{"compound": "a-Ga-Zn-O (cation ratio Ga:Zn = 2:1)", "system": "Zn atom (bonded to 4 O; 3.93 Å from the defect) at an O vacancy (charge 0; the missing O was bonded to 2 Ga and 1 Zn; nearest metals Ga at 1.4 Å, Ga at 1.7 Å, Zn at 2.3 Å, Ga at 3.1 Å and Ga at 3.1 Å)", "method": "DFT-r2SCAN", "remark": "such values missed their lab check; a learned potential made the glass", "quadrupole coupling C_Q of ⁶⁷Zn [MHz]": 20.9, "field-gradient asymmetry η": 0.33}
{"compound": "the reaction 1/2 [RhCl(CO)2]2(g) + 1/3 NH3(g) → Rh(s) + 2 CO(g) + 1/6 N2(g) + HCl(g)", "method": "optB88-vdW//rev-vdW-DF2", "remark": "this method missed its lab check, putting depositions too far uphill", "electronic reaction energy [eV]": 1.95, "reaction free energy with each gas at 1 bar (200 °C) [eV]": 0.20, "reaction free energy with each gas at 1 bar (300 °C) [eV]": -0.12, "reaction free energy with each gas at 1 bar (400 °C) [eV]": -0.44}
{"compound": "fluorinated hexagonal La2O3(0001), with 15.0 F per nm²", "system": "band of the symmetric La-F stretch of F bonded to two La (mixed with the antisymmetric La-F stretch of F bonded to four La; antisymmetric La-F stretch of F bonded to three La; one mode per cell), 1.2 nm² cell", "method": "rev-vdW-DF2", "remark": "such values missed their lab check in r2SCAN+rVV10; one of several forms of this termination; less sure, as it couples to atoms that were held", "harmonic wavenumber [cm-1]": 336}
{"compound": "(Ti, C)-codoped Al0.75Sc0.25N in the layered hexagonal structure (buckling fixed at zero, 8.33% cation and 8.33% anion substitution, respectively)", "system": "zero external stress, random alloy modelled by one Al32Sc12Ti4C4N44 SQS", "method": "DFT-PBEsol", "remark": "the same calculation in HSE06 missed its lab check", "calculated band gap (counting any defect levels) [eV]": 1.0}
{"compound": "a-In-Ga-O (cation ratio In:Ga = 1:2)", "system": "In atom (bonded to 6 O; 2.88 Å from the defect) at interstitial H (charge +1; as a hydroxyl; nearest metals Ga at 2.3 Å, In at 2.4 Å, In at 2.6 Å, Ga at 2.7 Å and In at 2.9 Å)", "method": "LAK on r2SCAN geometries", "remark": "such values missed their lab check, which had only other elements; a learned potential made the glass", "quadrupole coupling C_Q of ¹¹⁵In [MHz]": -101}
{"compound": "HfZrO4", "space_group": "Pc", "system": "Al on Hf's site next to Sc on Hf's site, polar orthorhombic phase, Hf and Zr in alternate (001) planes, charge -1, spin 1/2, about C1 symmetry, nucleus: Zr with 7 O at 2.02 to 2.33 Å, 2.33 Å from the atom with the most spin", "method": "DFT-HSE06", "remark": "this charge is never the stable one", "quadrupole coupling eQVzz/h of ⁹¹Zr [MHz]": -45.6, "field-gradient asymmetry η": 0.58, "net spin on the atom (in its Voronoi cell) [electrons]": -0.007, "net s spin on the atom (in its PAW sphere) [electrons]": -0.001, "net d spin on the atom (in its PAW sphere) [electrons]": -0.005}
{"compound": "reaction TiCl4* → TiCl3* + Cl* on Al-terminated γ-TiAl(110) precovered with 3.7 CH3CH(CH2)CH3 per nm²", "system": "1.37 nm² surface supercell", "method": "harmonic transition-state theory on r2SCAN+rVV10//rev-vdW-DF2", "remark": "the same calculation in rev-vdW-DF2 missed its lab check on clean surfaces' barriers; the layer rearranges into a higher form than its reference, and a lower one may exist; the barrier may be too high, as the path starts above the reactants' lowest state; the surface itself rearranges; may include a further rebuilding of the surface; the slab's lower magnetic state isn't used; may be too fast, as any rise to the separated fragments isn't counted", "log10 of the forward rate constant in s⁻¹ (200 °C)": 7.9, "log10 of the forward rate constant in s⁻¹ (300 °C)": 8.9, "log10 of the forward rate constant in s⁻¹ (400 °C)": 9.6}
{"compound": "anatase (titania)", "system": "titanium-site yttrium, M_tot = 1 μ_B at q = 0, M_tot = 0 μ_B at q = -1", "method": "HSE06 + one-dimensional multiphonon theory", "remark": "the same atoms are lower as another defect; the host also self-traps holes; from an extrapolated curve; near or past the s-wave limit, so it only shows fast capture; such values missed their lab check badly, and real capture can be far faster", "direct multiphonon capture cross-section at 300 K (hole capture at charge -1) [cm²]": 1.7e-14, "direct multiphonon capture cross-section at 150 K (hole capture at charge -1) [cm²]": 3.1e-14, "direct multiphonon capture cross-section at 450 K (hole capture at charge -1) [cm²]": 1.2e-14, "direct multiphonon capture coefficient at 300 K (hole capture at charge -1) [cm³/s]": 1.7e-07, "activation energy of the capture cross-section near 300 K (hole capture at charge -1) [eV]": -0.02}
{"compound": "amorphous HfO2 on amorphous InGaZnO4", "system": "Hf atom (bonded to 8 O at 1.99 to 2.49 Å; 2.0 Å from the defect's centre; 5.3 Å into the amorphous HfO2 from the interface) at an O vacancy (charge +2; 3.7 Å into the amorphous HfO2 from the interface) in a stack", "method": "r2SCAN ΔSCF on HSE06 geometries", "remark": "atoms' shifts narrowly missed their lab check; one small model of the interface; includes a wider rearrangement of the stack; the frozen core made Hf's shifts 21% too large in test molecules", "core-level Hf 4f binding-energy shift (relative to the same atom without the defect) [eV]": 0.67}
{"compound": "clean monoclinic ZrO2(-111) surface", "system": "C atom (bonded to 3 H and C; 1.8 Å above the adsorbate-free surface's top heavy atom) of intact adsorbed GaEt3, surface concentration Γ = 0.75 nm⁻²", "method": "HSE06 ΔSCF on r2SCAN+rVV10 geometries", "remark": "not checked against measurements", "core-level C 1s binding-energy shift (relative to C bonded to 3 H and C in gaseous GaEt3) [eV]": -0.70}
{"compound": "cleavage of the Si-N bond in SiF3-NHSiH3 (a Si3N4 model cluster) by aqueous F⁻", "system": "2 additional explicit water molecules, 1 M etchant, associative mechanism", "method": "ωB97M-V/C-PCM//B3LYP-D4", "remark": "this method missed its lab check; in ωB97M-V/SMD it lies below a neighboring minimum, so is no barrier from that side", "Gibbs energy of the second transition state relative to the separated reactants (Si-O forms, 25 °C) [kJ/mol]": -17.9}
{"compound": "clean GaN(10-10) surface", "system": "ordered monolayer of the sulfonic acid C10H5F17O3S (R-SO3H → RSO3* + H*, R = 1H,1H,2H,2H-perfluorodecyl, H* on a surface anion), 2.43 molecules per square nanometre, with 2 in the computational cell", "method": "rev-vdW-DF2", "remark": "not checked against measurements", "reaction energy per molecule (from the uncoated surface and the gas, negative if favourable) [eV]": -4.39, "reaction energy per area (from the uncoated surface and the gas, negative if favourable) [eV/nm²]": -10.7}
{"compound": "fluorinated monoclinic HfO2(001) surface with 7.6 bridging F atoms per nm²", "system": "P atom (bonded to 3 H, and to Hf of the surface) of intact adsorbed PH3, surface concentration Γ = 0.95 nm⁻²", "method": "PBEsol ΔSCF on r2SCAN+rVV10 geometries", "remark": "not checked against measurements; one of several forms of this termination; the surface is metastable, as it has a lower form", "core-level P 2p3/2 binding-energy shift (relative to P bonded to 3 H in gaseous PH3) [eV]": 0.03}
{"compound": "CuAlP2S6 monolayer isostructural with monolayer CuInP2S6", "system": "undistorted form, cell fixed to the polar phase", "method": "HSE06 on r2SCAN+rVV10 geometries", "remark": "not checked against measurements", "energy relative to the polar form [meV per 10-atom cell]": 143.46}
{"compound": "an extra Li atom in amorphous Ni50Zr50", "system": "relaxed from the largest voids, mean over sites", "method": "RPBE on r2SCAN geometries", "remark": "not checked against measurements; a learned potential made the glass; some hops end in hardly any well", "solution energy at the easiest hop's saddle (against bulk Li) [eV]": 1.43}
{"compound": "the reaction Co(CH2CHCH2)(CO)3* → Co(CH2CHCH2)(CO)2* + CO* on Si-terminated CoSi2(111) precovered with 6.1 Co per nm²", "system": "1.49 nm² cell", "method": "RPBE//rev-vdW-DF2", "remark": "the barrier may be far too high, as the path may not begin at the reactant's lowest pose", "energy of the transition state relative to the gas-phase reactant [eV]": -0.43}
{"compound": "rutile SnO2", "space_group": "P42/mnm", "system": "Zn on Sn's site next to interstitial H, in its lowest form at each charge", "method": "DD-r2SCAN", "remark": "not checked against measurements", "relaxation volume (charge -1, Fermi level at the valence band top) [Å³]": 3.0, "relaxation volume (charge -1, Fermi level at the conduction band bottom) [Å³]": -5.6, "slope of the formation energy with tensile biaxial strain in the (001) plane (charge -1, Fermi level at the valence band top) [meV/%]": -86, "slope of the formation energy with tensile strain under uniaxial stress along [100] (charge -1, Fermi level at the valence band top, minimum over orientations) [meV/%]": -24, "slope of the formation energy with tensile strain under uniaxial stress along [100] (charge -1, Fermi level at the valence band top, maximum over orientations) [meV/%]": -11}
{"compound": "hydroxylated low-cristobalite SiO2(101) with 4.9 non-geminal silanols per nm²", "system": "etch step (*NH)3SiF + HF(g) + HF(g) → (*NH)2SiF2 + *NH2 + HF(g) (HF breaking the Si-N back bond, with a second HF as the proton's relay; NH in place of three of the site's O neighbours), surface unit cell of 1.63 nm²", "method": "transition-state theory on ωB97M-V//r2SCAN+rVV10 with a CCSD(T) cluster correction", "remark": "r2SCAN+rVV10 missed its lab check on barriers; a higher saddle may lie on the way; the saddle covers only a later part of the step", "log10 of the rate constant of crossing the barrier in s⁻¹ (from the adsorbed state, 25 °C)": 4.6, "log10 of the rate constant of crossing the barrier in s⁻¹ (from the adsorbed state, 250 °C)": 8.0, "log10 of the rate constant of crossing the barrier in s⁻¹ (from the adsorbed state, 600 °C)": 9.8}
{"compound": "reaction MoCp(CO)(NO)* → Mo(CO)(NO)* + (Cp)* on Mo(111)", "method": "rev-vdW-DF2", "remark": "this method missed its lab check; DFT didn't follow the whole path", "activation barrier from the adsorbed reactant [eV]": 1.20}
{"compound": "antiferrodistortive strontium titanium oxide", "system": "titanium-site tungsten, charge +1, spin 1/2, about C1 symmetry, nucleus: Ti with 6 O at 1.88 to 2.03 Å, 3.95 Å from the atom with the most spin", "method": "PBEsol on HSE06 geometries", "remark": "some of the distortion may be the host's own", "net spin on the atom (in its Voronoi cell) [electrons]": 0.067}
{"compound": "CH3OH* → CH2OH* + H* on Si-terminated HfSi(210) (b < c < a)", "method": "r2SCAN+rVV10//rev-vdW-DF2", "remark": "the same calculation in rev-vdW-DF2 missed its lab check", "activation barrier from the adsorbed reactant [eV]": 1.47, "energy of the transition state relative to the gas-phase reactant [eV]": 0.19}
{"compound": "Ge4Se3S", "space_group": "P-1", "system": "interstitial Ru, an ordered alloy", "method": "r2SCAN+rVV10 with HSE06 band edges", "remark": "a lower state may be missing", "highest stable charge [e]": 2, "lowest stable charge [e]": -2}
{"compound": "hafnium monocarbide", "space_group": "Fm-3m", "system": "solute Y atoms, chemical-potential range limited by precipitation of the pure elements or by vacancies forming spontaneously, without other compounds as competing phases", "method": "optB86b-vdW on r2SCAN geometries", "remark": "the same calculation in r2SCAN missed its lab check; this route is in doubt", "equilibrium activation energy of diffusion by Hf vacancies, from its most stable site (Hf-rich) [eV]": 12.67, "equilibrium activation energy of diffusion by Hf vacancies, from its most stable site (C-rich) [eV]": 11.26}
{"compound": "B1 magnesia", "system": "interstitial hydrogen atom, M_tot = 0 μ_B at q = +1, M_tot = 1 μ_B at q = 0", "method": "DD-r2SCAN", "remark": "one charge is never the lowest (negative U); such values missed their lab check", "vertical photoionization energy (electron release from charge 0) [eV]": 6.30, "vertical emission energy if radiative (hole capture at charge 0) [eV]": 2.32}
{"compound": "amorphous In-Ga oxide (In:Ga = 1:1)", "system": "O atom (bonded to 1 In and 2 Ga at 1.83 to 2.16 Å) (the lower in coupling of 2 such), defect-free, quenched sample 6", "method": "HSE06 on r2SCAN geometries", "remark": "such values missed their lab check; a learned potential made the glass", "quadrupole coupling C_Q of ¹⁷O [MHz]": 5.43}
{"compound": "first intermediate in the aqueous cleavage of the Si-C bond of Si(OH)2F-CH2SiH3 (a cluster model of SiC or SiCO) by two HF", "system": "3 further explicit waters, etchant at 1 mol/L, its parts already together, associative path; at this point: adduct", "method": "ωB97M-V/SMD//B3LYP-D4", "Si-C Wiberg bond order (bond to the leaving group)": 0.75, "intrinsic atomic orbital charge on the central Si [e]": 1.87, "intrinsic atomic orbital charge on the leaving C [e]": -1.12}
{"compound": "Ti2CN", "space_group": "I41/amd", "system": "V migration by the vacancy mechanism, an ordered alloy, on Ti's site, paired with a vacancy of Ti", "method": "PBEsol on r2SCAN geometries", "remark": "not checked against measurements; activation energies built on it missed their lab check", "migration barrier (in all three dimensions) [eV]": 4.45, "top of the highest hop in which the guest moves (above the lowest guest-vacancy pair) [eV]": 4.45}
{"compound": "CdTe (F-43m) with Na replacing 1.56% of the Cd atoms (2.3×10²⁰ cm⁻³)", "system": "periodic doping, neutral charge state, lattice vectors held at pristine r2SCAN+rVV10 values, SOC off", "method": "DFT-r2SCAN", "remark": "not checked against measurements", "Fermi level below the valence band edge [eV]": 0.076, "Fermi level below the conduction band edge [eV]": 1.300}
{"compound": "rhombohedral LaAlO3", "space_group": "R-3c", "system": "F on O's site next to Mg on Al's site, in its lowest form at each charge", "method": "DFT-HSE06", "remark": "rough, as the host's stress is far from linear; the supercell may bias an open shell's anisotropy; not checked against measurements", "lowest principal value of the elastic dipole (positive if it expands the crystal) (charge +1, Fermi level at the valence band top) [eV]": 3.1, "middle principal value of the elastic dipole (positive if it expands the crystal) (charge +1, Fermi level at the valence band top) [eV]": 12.1, "highest principal value of the elastic dipole (positive if it expands the crystal) (charge +1, Fermi level at the valence band top) [eV]": 13.9}
{"compound": "N_O near the a-Al2O3/a-In3GaZn2O8 interface", "system": "site in the amorphous In3GaZn2O8 film, 0.1 Å off interface 1, bonds to 1 aluminum, 1 gallium and 1 indium", "method": "DFT-HSE06", "remark": "one site in one model; its depth differs with its charge", "net spin moment (charge state +3) [μB]": 2, "length of the N atom's shortest bond, to O (charge state +3) [Å]": 1.225, "intrinsic atomic orbital (IAO) charge of the N atom (charge state +3) [e]": -0.18, "largest Hirshfeld spin of one atom, on N (charge state +3) [μB]": 1.01}
{"compound": "gaseous Zr(SiH3)(NMe2)2", "system": "name: bis(dimethylamido)(silyl)zirconium", "method": "ωB97M-V//ωB97X-D3(BJ)", "remark": "not checked against measurements", "adiabatic electron affinity [eV]": 0.57}
{"compound": "ruthenium aluminide", "space_group": "Pm-3m", "system": "randomly distributed Al vacancies, 24% of Al sites or 11.8 defects per 100 total sites, initial magnetic moments parallel, no phonons, isotropic average", "method": "PBEsol + Kubo-Greenwood", "remark": "relaxed without spin", "residual resistivity of one spin channel alone (spin parallel to the starting moments) [μΩ cm]": 150, "residual resistivity of one spin channel alone (spin antiparallel to the starting moments) [μΩ cm]": 150}